Within r²SCAN+rVV10, the (010) surface of AgBS2 in C2/c (ending in 2 S over Ag) is found to have an isotropic surface stress f (tensile positive) of 0.5 N/m.
Within r²SCAN+rVV10, a (010)-oriented surface of barium aluminum sulfide Ba2AlS4 in P-1 (terminated by Ba over Ba and 3 S) is found to have an isotropic surface stress f (tensile positive) of 0.1 N/m.
H in an interstitial position (H_i) in skutterudite iridium triarsenide (under the most favorable growth conditions for the defect) was studied in r²SCAN with HSE06 band edges, where its formation energy with the Fermi level at midgap equals 1.75 eV.
Within r²SCAN+rVV10 with HSE06 band edges, Se vacancy in Sr2GeSe4 in Ama2 (site 8c at 0.06 0.28 0.14, in the growth that favours it most) (remark: further charges may be stable) is found to have an E_form at the VBM (q = +2) of 0.01 eV, an E_form at the VBM (q = +1) of 0.71 eV and an E_form at the VBM (q = 0) of 1.58 eV.
Sr on the Sc site (SrSc) in strontium scandium fluoride SrSc2F8 in C2/m (under the most favorable growth conditions for the defect) was studied in r²SCAN with HSE06 band edges (remark: further charges may be stable), where its E_form at the VBM (q = 0) equals 1.65 eV and its E_form at the VBM (q = -1) equals 3.85 eV.
Si on the Al site (SiAl) in Rh2O3(II)-type aluminum oxide (under the most favorable growth conditions for the defect) was studied in r²SCAN with HSE06 band edges, where its formation energy with the Fermi level at midgap equals 1.22 eV.
Within r²SCAN, the (011) surface of Y6Mg5Bi in Immm (ending in Y over Bi and, on the other side, ending in Mg over Y, Mg, Y, Mg and Y) is found to have an average surface energy of the two slab faces of 1.02 J/m² and a mean tensile surface stress averaged over in-plane directions of 1.0 N/m.
Within r²SCAN+rVV10, the (010) ordered Sr0.2Ca0.8Se surface in C2/m (terminated by SrCa4Se5 over SrCa4Se5, from the bulk band edges) is found to have an EA of 2.54 eV.
the (10-10) hexagonal zirconium monoxide surface (terminated by O over Zr) was studied in r²SCAN, where its WF equals 3.43 eV.
Within r²SCAN with HSE06 band edges, a missing O atom (VO) in silver copper oxide AgCuO2 in C2/m (in equilibrium with the competing phases the host would decompose into) is found to have a formation energy with the Fermi level at midgap of 1.40 eV.
The (110) surface of ScFe2 in Fd-3m (ending in half a plane of Fe over ScFe) was studied in r²SCAN, where its WF equals 3.69 eV.
Within r²SCAN, a small electron polaron in barium strontium oxide BaSr2O3 in P-3m1 (remark: no self-trapped carrier was found) is found to have a self-trapping energy of 0.00 eV.